First-principles data

compound & case & theory & remark & result \\
\hline
the reaction C2H5* → CH3CH* + H* on Co/Si-terminated CoSi(100) & - & optB88-vdW//rev-vdW-DF2 & the same calculation in rev-vdW-DF2 missed its lab check & activation barrier from the adsorbed reactant 0.50 eV \\
fluorinated hexagonal wurtzite (P6_3mc) ZnO(10-10) with 11.9 F/nm² & reaction Zn* + F* + H2(g) → ZnH* + HF(g) at a top Zn atom (originally bonded to 4 F and 1 O), cell area 1.34 nm² & RPBE//r2SCAN+rVV10 & not checked against measurements; a state may be metastable; the surface is metastable, as it has a lower form & reaction energy of the ligand's uptake 0.73 eV \\
bare MgO(100) & etch step PF3(g) → F (on 2 Mg) + PF2 (on 2 Mg and 1 O) (PF3 breaking its P-F bond), 1.41 nm² cell & r2SCAN+rVV10 & the saddle covers only a later part of the step; the saddle may be that of another motion & zero-point correction to the transition-state energy (relative to the separated reactants) 0.02 eV \\
bare Cu(111) surface & reaction MoCl5 → MoCl4* + Cl* at a full inhibitor layer of 3-hexyne (bound by hexyne → C6H9* + ½ H2; 2.7 per nm²), 10 Pa gas pressure, 1.48 nm² cell & transition-state theory on rev-vdW-DF2//r2SCAN+rVV10 & not checked against measurements; from a constrained structure, not a true saddle; the inhibitors move aside, over an unknown barrier; the product can fall back, so it assumes a further step that takes 1 s; with estimated vibrations & log10 of the net rate per site in s⁻¹, ignoring competing reactions (250 °C) 1.9; log10 of the net rate per site in s⁻¹, ignoring competing reactions (400 °C) -1.2; log10 of the net rate per site in s⁻¹, ignoring competing reactions (550 °C) -3.4 \\